First-principles data

MoF₆ on bare θ-phase TaN(0001) terminating in Ta, 1.12 intact molecules per nm² by rev-vdW-DF2 (remark: partly dissociated, with a bond stretched by over 18%; the surface is metastable, as it has a lower form; at best metastable, as a reacted form is lower in r2SCAN+rVV10) => shortest bond from adsorbate F to surface Ta 1.99 Å
WF₆ adsorbed on the clean Ta(110) surface, 0.81 intact molecules per nm² by vdW-DF2 (remark: at best metastable, as a reacted form is lower in r2SCAN+rVV10) => shortest bond from adsorbate F to surface Ta 2.15 Å